Calculated properties

| formula | space group | system | method | remark | result |
|---|---|---|---|---|---|
| CuAu-ordered GaAlAs2 | P-4m2 | interstitial Pd, an ordered alloy, with the pure elements as reservoirs | rev-vdW-DF2 with HSE06 band edges | a lower state may be missing; not checked against measurements | ΔH_f (E_F = E_VBM + E_g/2) 1.02 eV; lowest-formation-energy charge state at midgap 0.00 e |
| InAlP2 | P-4m2 | interstitial Pt, with the pure elements as reservoirs | rev-vdW-DF2 with HSE06 band edges | a lower state may be missing; not checked against measurements | ΔH_f (E_F = E_VBM + E_g/2) 1.37 eV; lowest-formation-energy charge state at midgap 0.00 e |
| ordered AlSb0.125As0.875 | F-43m | Si_As defect, an ordered alloy, on the 4b site with 4 Al neighbours at a mean 2.48 Å, with the pure elements as reservoirs | r2SCAN with HSE06 band edges | not checked against measurements | ΔH_f (E_F = E_VBM + E_g/2) 1.94 eV; lowest-formation-energy charge state at midgap -1 e |
| ordered Ga0.125Al0.875N | Cm | Re_Ga defect, an ordered alloy, with the pure elements as reservoirs | rev-vdW-DF2 with HSE06 band edges | not checked against measurements | ΔH_f (E_F = E_VBM + E_g/2) 4.72 eV; lowest-formation-energy charge state at midgap 1 e |
| InSb-I | - | Pb_In defect, with the pure elements as reservoirs | r2SCAN+rVV10 with HSE06 band edges | an unsure finite-size correction; not checked against measurements | ΔH_f (E_F = E_VBM + E_g/2) 0.75 eV; lowest-formation-energy charge state at midgap 1 e |
| ferroelectric TaLiO3 | R3c | vanadium on the Ta site, with the pure elements as reservoirs | r2SCAN with HSE06 band edges | not checked against measurements | ΔH_f (E_F = E_VBM + E_g/2) 2.62 eV; lowest-formation-energy charge state at midgap 0.00 e |
| wurtzite ZnO | P63mc | B on O's site, with the pure elements as reservoirs | hybrid DFT (HSE06) | not checked against measurements | ΔH_f (E_F = E_VBM + E_g/2) 2.44 eV; lowest-formation-energy charge state at midgap 3 e; charge-state +3 formation energy (E_F at the VB maximum) -1.38 eV |
| α-As2Te3 | C2/m | Cd_As defect, on the 4i site with 6 Te neighbours at a mean 2.87 Å, with the pure elements as reservoirs | rev-vdW-DF2 with HSE06 band edges | not checked against measurements | ΔH_f (E_F = E_VBM + E_g/2) -0.28 eV; lowest-formation-energy charge state at midgap -1 e |
| ordered Ga0.875Al0.125As | F-43m | Cl_i defect, an ordered alloy, with the pure elements as reservoirs | r2SCAN with HSE06 band edges | a lower state may be missing; not checked against measurements | ΔH_f (E_F = E_VBM + E_g/2) 1.73 eV; lowest-formation-energy charge state at midgap 1 e |
| Al7BN8 | Cm | Ti_i defect, an ordered alloy, with the pure elements as reservoirs | rev-vdW-DF2 with HSE06 band edges | a lower state may be missing; the guest may have taken a host atom's site; not checked against measurements | ΔH_f (E_F = E_VBM + E_g/2) 1.66 eV; lowest-formation-energy charge state at midgap 2 e |
| BN | F-43m | Ir_B defect, with the pure elements as reservoirs | rev-vdW-DF2 with HSE06 band edges | not converged with the cell's size; not checked against measurements | ΔH_f (E_F = E_VBM + E_g/2) 13.07 eV; lowest-formation-energy charge state at midgap 0.00 e |
| ordered Mg0.125Zn0.875Se | F-43m | Nb_Zn defect, an ordered alloy, on the 4b site with 4 Se neighbours at a mean 2.47 Å, with the pure elements as reservoirs | hybrid DFT (HSE06) | a hybrid suits this metal reservoir poorly; not checked against measurements | ΔH_f (E_F = E_VBM + E_g/2) 1.42 eV; lowest-formation-energy charge state at midgap 1 e; charge-state +3 formation energy (E_F at the VB maximum) -0.31 eV; charge-state +2 formation energy (E_F at the VB maximum) -0.29 eV; charge-state +1 formation energy (E_F at the VB maximum) 0.17 eV; charge-state 0 formation energy (E_F at the VB maximum) 2.37 eV |
| 2H-MoTe2 | P63/mmc | K on Mo's site, with the pure elements as reservoirs | rev-vdW-DF2 with HSE06 band edges | not checked against measurements | ΔH_f (E_F = E_VBM + E_g/2) 3.60 eV; lowest-formation-energy charge state at midgap -1 e |
| GeAsSe | Pnna | Mn_i defect, in the growth that favours it most, with chemical potentials relative to the elements of -1.49 eV for Mn | r2SCAN+rVV10 with HSE06 band edges | a lower state may be missing; not checked against measurements | ΔH_f (E_F = E_VBM + E_g/2) 1.72 eV |
| InAl3P4 | P-43m | interstitial N, an ordered alloy, with the pure elements as reservoirs | rev-vdW-DF2 with HSE06 band edges | a lower state may be missing; not checked against measurements | ΔH_f (E_F = E_VBM + E_g/2) 1.75 eV; lowest-formation-energy charge state at midgap 0.00 e |
| MgAl2O4 spinel | Fd-3m | interstitial Mn, with the pure elements as reservoirs | rev-vdW-DF2 with HSE06 band edges | a lower state may be missing; not checked against measurements | ΔH_f (E_F = E_VBM + E_g/2) 4.46 eV; lowest-formation-energy charge state at midgap 2 e |
| rhombohedral Bi2Se3 | R-3m | Na on Bi's site, with the pure elements as reservoirs | r2SCAN+rVV10 with HSE06 band edges | not checked against measurements | ΔH_f (E_F = E_VBM + E_g/2) -0.68 eV; lowest-formation-energy charge state at midgap -2 e |
| zinc-blende BP | F-43m | Br_P defect, with the pure elements as reservoirs | rev-vdW-DF2 with HSE06 band edges | not checked against measurements | ΔH_f (E_F = E_VBM + E_g/2) 5.24 eV; lowest-formation-energy charge state at midgap 1 e |
| luzonite Ga3AlAs4 | P-43m | Gd on Ga's site, an ordered alloy, with the pure elements as reservoirs | r2SCAN with HSE06 band edges | the guest's 4f shell is frozen; not checked against measurements | ΔH_f (E_F = E_VBM + E_g/2) -0.36 eV; lowest-formation-energy charge state at midgap 0.00 e |
| galena (PbS) | Fm-3m | Cu_Pb defect, with the pure elements as reservoirs | hybrid DFT (HSE06) | not checked against measurements | ΔH_f (E_F = E_VBM + E_g/2) 0.74 eV; lowest-formation-energy charge state at midgap -1 e; charge-state -1 formation energy (E_F at the VB maximum) 1.14 eV |
| rhombohedral TiBaO3 | R3m | Mo_i defect, with the pure elements as reservoirs | r2SCAN with HSE06 band edges | a lower state may be missing; an unsure finite-size correction; the guest may have taken a host atom's site; not checked against measurements | ΔH_f (E_F = E_VBM + E_g/2) 2.44 eV; lowest-formation-energy charge state at midgap 6 e |
| ordered AlSb0.5As0.5 | P-4m2 | B_i defect, an ordered alloy, with the pure elements as reservoirs | hybrid DFT (HSE06) | a lower state may be missing; not checked against measurements | ΔH_f (E_F = E_VBM + E_g/2) 3.66 eV; lowest-formation-energy charge state at midgap 0.00 e; charge-state +1 formation energy (E_F at the VB maximum) 3.08 eV; charge-state 0 formation energy (E_F at the VB maximum) 3.66 eV; charge-state -1 formation energy (E_F at the VB maximum) 4.75 eV |
| ordered Ga0.25Al0.75P | P-43m | F_P defect, an ordered alloy, with the pure elements as reservoirs | r2SCAN with HSE06 band edges | not checked against measurements | ΔH_f (E_F = E_VBM + E_g/2) -1.12 eV; lowest-formation-energy charge state at midgap 0.00 e |
| ordered GeSe0.25S0.75 | P-1 | Ti_Ge defect, an ordered alloy, on the 2i site with 3 S neighbours at a mean 2.44 Å, with the pure elements as reservoirs | r2SCAN+rVV10 with HSE06 band edges | not checked against measurements | ΔH_f (E_F = E_VBM + E_g/2) -1.43 eV; lowest-formation-energy charge state at midgap 0.00 e |